{"compound": "rutile germania", "system": "Fe_Ge center, charge -1, spin 5/2, about D2h symmetry, nucleus: Ge with 6 O at 1.84 to 1.93 Å, 2.87 Å from the atom with the most spin, mean of 2 alike", "method": "PBEsol on HSE06 geometries", "quadrupole coupling eQVzz/h of ⁷³Ge [MHz]": -22.6, "net spin on the atom (in its Voronoi cell) [electrons]": 0.005}